| crystal | space group | functional | result |
|---|---|---|---|
| TiRh2MgO6 | Pc | Boltzmann equation in r2SCAN+U | share of the lattice thermal conductivity that is tunnelling between modes at 300 K by the Boltzmann equation in r2SCAN+U 3.35 %; ratio of the best direction's lattice thermal conductivity to the worst's at 300 K by the Boltzmann equation in r2SCAN+U 1.24; lattice thermal conductivity in its worst direction at 300 K by the Boltzmann equation in r2SCAN+U 10.58 W/(m K); mean width of the phonons, as a share of their frequency, at 300 K by the Boltzmann equation in r2SCAN+U 1.15 %; mean lattice thermal conductivity at 300 K by the Boltzmann equation in r2SCAN+U 11.95 W/(m K) |
| NiZn2SeO6 | C2/c | Boltzmann equation in r2SCAN+U | share of the lattice thermal conductivity that is tunnelling between modes at 300 K by the Boltzmann equation in r2SCAN+U 3.00 %; mean width of the phonons, as a share of their frequency, at 300 K by the Boltzmann equation in r2SCAN+U 1.61 % |
| TiPt2O6 | Pbcn | Boltzmann equation in r2SCAN+U | share of the lattice thermal conductivity that is tunnelling between modes at 300 K by the Boltzmann equation in r2SCAN+U 1.86 %; ratio of the best direction's lattice thermal conductivity to the worst's at 300 K by the Boltzmann equation in r2SCAN+U 1.59; lattice thermal conductivity in its worst direction at 300 K by the Boltzmann equation in r2SCAN+U 20.14 W/(m K); mean width of the phonons, as a share of their frequency, at 300 K by the Boltzmann equation in r2SCAN+U 0.66 %; mean lattice thermal conductivity in r2SCAN+U at 300 K 26.7 W/(m K) |
| V2TiCrRbO8 | P-1 | Boltzmann equation in r2SCAN+U | share of the lattice thermal conductivity that is tunnelling between modes at 300 K by the Boltzmann equation in r2SCAN+U 14.78 %; mean width of the phonons, as a share of their frequency, in r2SCAN+U at 300 K 2.8 % |
| CoCrB2O6 | P2/c | Boltzmann equation in r2SCAN+U | share of the lattice thermal conductivity that is tunnelling between modes at 300 K by the Boltzmann equation in r2SCAN+U 1.22 %; mean width of the phonons, as a share of their frequency, at 300 K by the Boltzmann equation in r2SCAN+U 0.57 % |
| NbCuO3F | P-1 | Boltzmann equation in r2SCAN+U | share of the lattice thermal conductivity that is tunnelling between modes at 300 K by the Boltzmann equation in r2SCAN+U 6.48 %; mean width of the phonons, as a share of their frequency, at 300 K by the Boltzmann equation in r2SCAN+U 2.16 % |
| Ca5Co2Sc2O12 | C2 | Boltzmann equation in r2SCAN+U | share of the lattice thermal conductivity that is tunnelling between modes at 300 K by the Boltzmann equation in r2SCAN+U 13.35 %; mean width of the phonons, as a share of their frequency, in r2SCAN+U at 300 K 2.0 % |
| MnBa2O4 | I4/mmm | Boltzmann equation in r2SCAN+U | share of the lattice thermal conductivity that is tunnelling between modes at 300 K by the Boltzmann equation in r2SCAN+U 6.22 %; mean width of the phonons, as a share of their frequency, in r2SCAN+U at 300 K 3.2 % |